Calculated properties

We ran TASK on rhombohedral B3N2As [R32, #155] and found that its hole mass (harmonic mean over directions) is 1.061 m_e.

We ran PET-OMat-S (machine-learned potential) on tetragonal ordered Ti3Mo0.5W0.5Co2 [I4/mmm, #139] (remark: without LO-TO splitting) and found that its top optical phonon is 310 cm⁻¹.

When trigonal AcLi2NaP2 [P-3m1, #164] is calculated with PBEsol, the hole mass (harmonic mean over directions) is 0.440 m_e, the shear modulus (Hill average) is 42.23 GPa, the Young's modulus (Hill average) is 100.0 GPa, the elastic constant C11 is 113.2 GPa and the elastic constant C12 is 25.45 GPa.

We ran TPSSh on trigonal InGeCrF6 [P3, #143] (uniaxially strained by +0.75% along [11-20]) and found that its calculated band gap is 2.94 eV.